the reaction Si(CH3)2(OC(CF3)(CHC(CF3)(O)))* → hfac* + Si(CH3)2* on Ir(111) (hfac: hexafluoroacetylacetonate) was studied in optB88-vdW//rev-vdW-DF2 (remark: not checked against measurements), where its reaction energy at infinite separation of the adsorbed species equals 0.41 eV.
Within HSE06 (partly with r2SCAN force constants) + T-matrix and Boltzmann transport, substitutional O on the C site (O_{C}) in 4H-SiC (space group P6_3mc) (4H structure, defects on C(h) at 1 × 10²⁰ cm⁻³, charge +1, 1 unpaired spin, phonon scattering by carriers excluded, 300 K, BTE-RTA) (remark: the same calculation in r2SCAN missed its lab check on dopants that give free carriers; the defect's scattering is probably a little low; leaves out scattering by the defect's spin or reorientation; from a small supercell, whose images affect the defect strongly) is found to have a 50% accumulation frequency of the lattice thermal conductivity of 2.7 THz and a cutoff phonon mean free path for 50% accumulation of κ_lat of 1400 nm.
the bcc Ta(110) / C11b MoSi2(110) junction (listed bottom to top, common cell with 7:3 surface unit cells, peak strain 1.6%, successive crystals' close-packed directions rotated 6°) was studied in LAK + Landauer transport (remark: the same calculation in r2SCAN missed its lab check on sharp joins of pure metals; an idealized interface; sensitive to the cell, as the crystal has few channels), where its specific resistance (resistance × area) equals 9.24 fΩ m², its mean probability of electron backscattering into the lower Ta for incidence from that side equals 95.7 %, its mean electron reflection probability for incidence from the upper MoSi2 equals 33.5 % and its area-normalised Landauer conductance, G/A equals 0.06990 ×10¹⁵ S/m².
Within RPBE//rev-vdW-DF2, the surface reaction CH3CH* + O* ⟶ CH2CH* + OH* on the Cu(111) slab is found to have an energy barrier measured from the isolated adsorbed reactants of 0.69 eV.
The reaction Ru(PhEt)(Et-chd) → Ru(PhEt)* + Et-chd* (Ru(PhEt)(Et-chd) = (1-ethyl-1,4-cyclohexadiene)(ethylbenzene)ruthenium) at a full inhibitor layer of (dimethylamino)trimethylsilane (bound by SiMe3(NMe2) → SiC5H14N* + ½ H2; 1.9 per nm²), less one molecule per cell, on bare Ru(0001) surface (surface cell area 1.57 nm²) was studied in rev-vdW-DF2//r2SCAN+rVV10 (remark: not checked against measurements; the inhibitors move aside, over an unknown barrier), where its energy of the adsorbed products relative to the separated reactants equals -1.37 eV.
YIr2Si2 (space group I4/mmm) was studied in r²SCAN (remark: not checked against measurements), where its Ir s-orbital share of the PDOS at EF equals 2 %, its Ir p-state weight in the summed PDOS at EF equals 4 % and its PDOS_Ir-d(EF)/ΣPDOS(EF) equals 33 %.
Within r²SCAN, B-substituted Al0.75Sc0.25N in the rocksalt structure (B cation-site fraction 12.5%) (no applied stress, one SQS realization with cell contents Al30Sc12B6N48) (remark: the same calculation in r2SCAN+rVV10 missed its lab check) is found to have an energy above the wurtzite phase of 191.3 meV per formula unit.
gaseous BH(SiH3) (name: hydrido(silyl)boron) was studied in ωB97M-V//ωB97X-D3(BJ) (remark: not checked against measurements), where its electron affinity E(optimized neutral) − E(optimized anion) equals 1.02 eV.
Within r²SCAN, a pair made of substitutional Si on the Al site and an O monovacancy (Si_{Al}–V_{O}) in α-Al2O3 (charge +1, atom: Al with 5 O at 1.85 to 1.96 Å, 1.9 Å from the defect) is found to have a ground-state partial charge on aluminum from Bader analysis of 2.40 e and a shift in the QTAIM atomic charge of Al from its value in the defect-free crystal of -0.11 e.
Within ωB97M-V without VV10//ωB97X-D3(BJ), gaseous SiMeCl (name: chloro(methyl)silicon) (remark: not checked against measurements) is found to have an average static electronic dipole polarizability of 8.86 Å^3.
the gas-phase dissociative ionization e⁻ + C3H8 → iPr⁺ + H + 2 e⁻ (parent molecule: propane) was studied in r2SCAN-D4//ωB97X-D3(BJ), where its thermochemical onset at 0 K equals 11.31 eV.
Ta-substituted 2H-WSe2 (P63/mmc, 3.12% of W replaced, N_Ta = 5.0×10²⁰ cm⁻³) (layered bulk crystal, periodic neutral dopants, pristine r2SCAN+rVV10 cell, no SOC) was studied in r2SCAN on r2SCAN+rVV10 geometries (remark: not checked against measurements; the sampled k-points may miss some valleys), where its penetration of the Fermi level into the valence band of the impurity-free host with as many holes in a uniform negative background equals 0.257 eV.